SiSSe (space group C2/m) by DD-r2SCANH -> theoretical band gap 4.35 eV